{"formula": "ZB gallium arsenide", "case": "O_{As}–S_{As} complex, charge +1, spin 1/2, about Cs symmetry, nucleus: As with 4 Ga at 2.45 to 2.46 Å, 6.23 Å from the atom with the most spin, mean of 2 alike", "xc": "DD-PBE0 on HSE06 geometries", "remark": "this charge is never the stable one; rough, as it's sensitive to the k-mesh", "eQV_zz/h at the ⁷⁵As nucleus [MHz]": -7.46}